Formula, Space group, System, Method, Remark, Result
CrRb2H5, P4/mmm, "Ni(Cr) defect, substituted fraction x = 1/4", DFT-LDA, not the ground state, net spin magnetisation per cell 10 μ_B; maximum site-projected spin moment 3.446 μ_B
ZnAgRbSe2, C2/m, "Pb(Ag) defect, substituted fraction x = 1/6", SOGGA11, "doubtful: the moment doesn't fit the electron count, so bands are partly filled on this k-mesh", net spin magnetisation per cell 0.695 μ_B; maximum site-projected spin moment 0.147 μ_B
Zn5CdS6, Cm, "neutral Va(Zn) defect (site 4 of 5), 24-atom host supercell", DFT (PBEsol), "doubtful: the moment doesn't fit the electron count, so bands are partly filled on this k-mesh", net spin magnetisation per cell 0.873 μ_B; maximum site-projected spin moment 0.139 μ_B
Zn2SiO4, I-42d, "Ag substituting for Si, 1 in 8", r2SCAN+D3(BJ), -, net spin magnetisation per cell 3 μ_B; maximum site-projected spin moment 0.758 μ_B
half-Heusler RhHfAs, -, "neutral Rh(i) defect, 24-atom host supercell", PBEsol+SOC, -, net spin magnetisation per cell 1.06 μ_B; maximum site-projected spin moment 0.452 μ_B; maximum absolute local orbital moment 0.057 μ_B
Al4TeSe2S, P3m1, "I substituting for S, 1 in 4", r2SCAN+rVV10, -, net spin magnetisation per cell 1 μ_B; maximum site-projected spin moment 0.055 μ_B
Ge2Si, P31m, "Mn substituting for Si, 1 in 12", SCAN+rVV10, "doubtful: the moment doesn't fit the electron count, so bands are partly filled on this k-mesh", net spin magnetisation per cell 3.5 μ_B; maximum site-projected spin moment 3.740 μ_B
Ca3C3Cl2, Cmcm, "Sc(Ca) defect (8-fold site), substituted fraction x = 1/12", r2SCAN meta-GGA, -, net spin magnetisation per cell 1 μ_B; maximum site-projected spin moment 0.317 μ_B
PtS, P4_2/m, "Re(Pt) defect (site 2 of 3), substituted fraction x = 1/16", DFT-LDA, -, net spin magnetisation per cell 0.999 μ_B; maximum site-projected spin moment 0.637 μ_B
AlIn3P2As2, P3m1, "neutral Al(i) defect, 32-atom host supercell", HSE06 hybrid DFT, doubtful, net spin magnetisation per cell 0.000 μ_B; maximum site-projected spin moment 0.000 μ_B
SrTa4O11, P6322, "Zr substituting for Ta (site 2 of 2), 1 in 8", r2SCAN meta-GGA, -, net spin magnetisation per cell 1 μ_B; maximum site-projected spin moment 0.412 μ_B
rock-salt CaO, -, "K(Ca) defect, substituted fraction x = 1/16", r2SCAN+rVV10, -, net spin magnetisation per cell 1 μ_B; maximum site-projected spin moment 0.128 μ_B
AlIn3Se6, Cm, "Zr(In) defect (4-fold site), substituted fraction x = 1/12", r2SCAN+rVV10, doubtful, net spin magnetisation per cell 0.413 μ_B; maximum site-projected spin moment 0.070 μ_B
ilmenite TiMgO3, -, "Au(Mg) defect, substituted fraction x = 1/8", AM05, -, net spin magnetisation per cell 0.999 μ_B; maximum site-projected spin moment 0.453 μ_B
SiSn, I-4, "Co substituting for Si (next to 4 Si), 1 in 15", r2SCAN meta-GGA, -, net spin magnetisation per cell 1 μ_B; maximum site-projected spin moment 0.978 μ_B
rhombohedral LaAlO3, R-3c, "Pb substituting for Al, 7.14% Pb", DFT (PBEsol), -, net spin magnetisation per cell 1 μ_B; maximum site-projected spin moment 0.208 μ_B
Te4O9, R-3, "Hf(Te) defect (6-fold site), substituted fraction x = 1/16", TASK, -, net spin magnetisation per cell 2.025 μ_B; maximum site-projected spin moment 0.155 μ_B
MnO, R-3m, "neutral Va(Mn) defect, (0001)-oriented, in-plane biaxial strain of -3.6%, supercell size 28 atoms", DFT (PBEsol), -, net spin magnetisation per cell 3 μ_B; maximum site-projected spin moment 3.883 μ_B
GaCaLiN2, P2_1/c, "Co(Li) defect, 25% Co substitution", DFT (PBEsol), -, net spin magnetisation per cell 2 μ_B; maximum site-projected spin moment 1.640 μ_B
PdK2F6, P-3m1, "Cu(Pd) defect, substituted fraction x = 1/6", r2SCAN+rVV10, -, net spin magnetisation per cell 1.058 μ_B; maximum site-projected spin moment 0.727 μ_B
LaSbO4, C2/c, "Sr(La) defect, substituted fraction x = 1/8", r2SCAN+rVV10, -, net spin magnetisation per cell 1 μ_B; maximum site-projected spin moment 0.159 μ_B
tavorite-type FeSO4F, C2/c, "Cl(O) defect (site 1 of 2), substituted fraction x = 1/16", r2SCAN meta-GGA, not the ground state, net spin magnetisation per cell 19 μ_B; maximum site-projected spin moment 4.018 μ_B
alpha-quartz GeO2, -, "Na(Ge) defect, substituted fraction x = 1/9", DFT-LDA, -, net spin magnetisation per cell 1 μ_B; maximum site-projected spin moment 0.715 μ_B
ZnCdS2, Pmm2, "As(S) defect (next to 4 Cd), substituted fraction x = 1/12", r2SCAN meta-GGA, doubtful, net spin magnetisation per cell 0.328 μ_B; maximum site-projected spin moment 0.081 μ_B